DFT results

amorphous InGaZnO4 of low density (5.24 g/cm³), O atom (bonded to 1 In and 2 Ga; 3.25 Å from the defect) at interstitial H (charge +1; as a hydroxyl; nearest metals Ga at 2.3 Å, Zn at 2.6 Å, Zn at 2.8 Å, Ga at 3.3 Å and In at 3.5 Å)
functional: DFT-r2SCAN
remark: not checked against measurements; a learned potential made the glass; without the cell's charged background, about 0.2 eV higher per unit of positive charge; with the core hole its sign may differ
initial-state oxygen 1s core-electron binding energy minus its mean value in the film without defects: 0.17 eV
initial-state O 1s core-level shift (CLS) from the same atom's binding energy in the pristine structure: 0.10 eV